Simulation summary

Compound, Symmetry, Case, Theory, Result
MgAgF4, P21/c, "(001) surface, 8.1 Å film", DFT-HSE06, electronic DOS in a window of about ±0.2 eV centered on the Fermi energy 0.407 states/eV per atom
Y5AsSb4, #139, "(110) slab, slab thickness = 12.1 Å", r2SCAN+rVV10, work function Φ 4.09 eV
CsCl-type cobalt monosilicide, #221, "Nb dopant on a Co site, 25% Nb substitution", PBEsol+DMFT, max. long-lived d moment (PM state) 0.168 Bohr magnetons; largest instantaneous d-shell moment m_inst 1.667 Bohr magnetons
LaY2Ir7Cu2, #12, -, BEEF-vdW, electronic DOS in a window of about ±0.4 eV centered on the Fermi energy 0.730 states/eV per atom
Ru3Ir2NiAl2, #123, -, DFT-PBEsol, electronic DOS in a window of about ±0.2 eV centered on the Fermi energy 0.700 states/eV per atom; shear modulus (VRH average) 154.7 GPa; Hill-averaged Young's modulus 388.3 GPa; elastic constant C11 518.3 GPa; elastic constant C12 115.1 GPa; elastic constant C13 200.0 GPa
Ba2GaSn6, #225, "Ge dopant on a Ga site, on 1 of 4 sublattice sites", PET-MAD-S 1.6 (machine-learned potential), energy of substitution 0.51 eV
Cd3Zn3S4Te2, #8, "neutral Zn-on-Cd antisite (site 3 of 3), 36-atom supercell, referenced to the pure elements", DFT-r2SCAN, ΔEf -0.08 eV
La5CoSn, #123, -, WC, electronic DOS in a window of about ±0.4 eV centered on the Fermi energy 1.209 states/eV per atom
Hf2Ni2Sn, #136, "(100) slab, slab thickness = 14.0 Å", HISS, theoretical Eg 0.00 eV
Sr3Mg2Cu2As4, P-3m1, "In substituting for Mg, 1 in 8", DFT-r2SCAN, energy of substitution 1.83 eV
Ta8Sn, #139, "(100) slab, slab thickness = 19.6 Å", PET-MAD-S 1.6 (machine-learned potential), surface energy σ 3.16 J/m^2
CeCoSb2, P4/nmm, -, DFT-PBEsol, electronic DOS in a window of about ±0.2 eV centered on the Fermi energy 1.000 states/eV per atom; spin polarisation in the vicinity of the Fermi level -9.26 %; largest on-site spin moment 1.019 Bohr magnetons